DFT results

YGaTeO6 (P-31c) / DFT (r2SCAN) / rms displacement at 298 K (O, c): 0.079 Å / rms displacement at 298 K (O, perpendicular to c): 0.075 Å
WAlB (Cmcm), holes / r2SCAN+SOC (remark: The undoped crystal's own electrons and holes change the coefficient by 10 μV/K or more up to 10²¹ per cm³ at 300 K, up to 10²¹ at 600 K and up to 10²¹ at 900 K, and the second set's often at heavier doping and lower temperature too. Those values, of which some even have their sign reversed, hang on the overlap, and on giving electrons and holes the same relaxation time. r2SCAN can close a real gap. HSE06 gives these bands no gap) / Seebeck coefficient at 900 K (doping 1e+18 per cm³): -20 μV/K / Seebeck coefficient at 900 K (doping 1e+19 per cm³): -20 μV/K / Seebeck coefficient at 900 K (doping 1e+20 per cm³): -20 μV/K / Seebeck coefficient at 900 K (doping 1e+21 per cm³): -7 μV/K